1. AlIn2P3(10-10) slab (space group P-3m1), thickness t = 6.6 Å: r2SCAN (remark: doubtful: it includes the strain energy of another functional's geometry) surface energy γ 0.47 J/m2
2. nickel(II) metaphosphate (NiP2O6) (space group C2/c), neutral Ni vacancy (V_Ni) (site 2 of 2), supercell size: 36 atoms: r2SCAN total spin magnetic moment of the cell 6 μB, maximum site-projected spin moment 1.922 μB
3. Ca2OsH6 (space group Fm-3m), (111) surface, 8.3 Å film: r2SCAN electron affinity 0.84 eV
4. ZnCd3SeSTe2 (space group Cm): r2SCAN cell volume per atom 29.3 Å³ per atom
5. vanadium monophosphide (VP), slab model of the (10-10) surface, ~8 Å thick, outermost P replaced by As: PBEsol mean nearest-neighbour (NN) spacing 2.343 Å, z_max − z_min of the atomic positions 7.636 Å, first-neighbor distance from a substitutional site to the film's host atoms 2.504 Å
6. Sn3SiO8 (space group P2): SevenNet-0+D3(BJ) (machine-learned potential) bulk modulus 202 GPa
7. SiCO4 (space group P21), Al-for-C substitution (Al_C), site fraction 1/4: HSE06 calculated width of the largest electronic gap close to EF 7.152 eV, calculated highest occupied to lowest unoccupied eigenvalue gap 0.338 eV, total spin magnetic moment of the cell 1 μB, maximum site-projected spin moment 0.285 μB
8. Ti4SSe7 (space group Pm): LDA DOS within ~0.4 eV of EF 0.436 states/eV per atom
9. HgCdSSe(11-20) slab (space group R3m), thickness t = 4.3 Å: PBE mean nearest-neighbour (NN) spacing 2.526 Å, vertical distance between the film's topmost and bottommost nuclei 2.712 Å, shortest interatomic distance d_min 2.489 Å
10. Mg2Cl3Br (space group P-6m2): PET-OMAD-S (machine-learned potential) elastic stiffness coefficient c44 14.63 GPa, νH 0.387
11. barium monosilicide (BaSi) (space group Cmcm), (001) face, thickness t = 6.1 Å: PBEsol DOS within ~0.2 eV of EF 1.098 states/eV per atom
12. W4TeSe7, 2D sheet: Stillinger-Weber (force field) (remark: doubtful: the cell and its end members may not have kept one structure) E_mix (reference: WTe2 and WSe2 sheets of the same type) 11.39 meV/atom
13. β-tin monotelluride(001) slab, thickness t = 12.5 Å: LDA+SOC electron affinity 3.99 eV [experiment: SnTe (Fm-3m): electron affinity = 4.2 eV (8e+20 carriers per cm³, from Al-Al2O3-SnTe junction, tunnelling)]
14. WNbCN(010) slab (space group Cm), thickness t = 8.7 Å: r2SCAN+SOC (remark: doubtful: it includes the strain energy of another functional's geometry) surface energy γ 3.55 J/m2
15. RuCuBaAs2(100) slab (space group I-4m2), thickness t = 8.3 Å: PBE surface energy γ 0.62 J/m2
16. tantalum(V) oxide (Ta2O5) (space group Cmmm): LDA (remark: doubtful: it includes the strain energy of another functional's geometry) enthalpy of formation -3.18 eV atom⁻¹ [experiment: Ta2O5 (phase not stated): formation enthalpy = -2060 kJ/mol]
17. Al2In2P3Sb (space group Amm2): PBEsol length of lattice vector a 4.137 Å, b lattice parameter 8.222 Å, lattice constant c 11.69 Å, density 4.163 g/cm³, mean nearest-neighbour (NN) spacing 2.464 Å, average bond length from P to its 4 closest atoms 2.493 Å
18. magnesium indium selenide (MgIn2Se4) (space group R-3m): CHGNet 0.3.0+D3(BJ) (machine-learned potential) cell volume per atom 26.6 Å³ per atom
19. ZnBe3O4 (space group Amm2): SevenNet-0 (machine-learned potential) bulk modulus 167 GPa
20. Ti3HfO8 (space group P-4m2), neutral Hf vacancy (V_Hf), 48-atom cell, μi = μi(pure element): SevenNet-0 (machine-learned potential) E_form 15.44 eV
21. MoWTe4 (space group Pmma), 2D sheet, number of layers: 1: rev-vdW-DF2 hole conductivity effective mass (directional harmonic mean) 0.552 m_e
22. MnNb2TiP2 (space group Pmn21): MACE-MPA-0 (machine-learned potential) GH 89.39 GPa, polycrystalline Young's modulus (Hill) 230.8 GPa, maximum phonon frequency at Γ (simulation cell) 452.0 1/cm, νH 0.291, longitudinal wave speed cL in a polycrystal 6.641 km/s, transverse wave speed cT in a polycrystalline solid 3.607 km/s
23. Ti3VO8 (space group Pm), neutral Ti vacancy (site 1 of 3), 24-atom cell, from the pure elements: PBE E_form 11.68 eV
24. WN (space group P63/mmc), Mn substituting for W (site 1 of 2), 1 in 16: PBEsol length of lattice vector a 2.827 Å, lattice constant c 11.49 Å, doped-site bond distance d_avg, averaged over the 6 nearest neighbours 2.165 Å, volumetric strain based on volume per atom -0.730 %